Computed values

Compound  Symmetry  Case  Method  Electron effective mass [electron masses]
Ag2WSe4  I-42m  2D slab, thickness 1 layer  HISS  1.82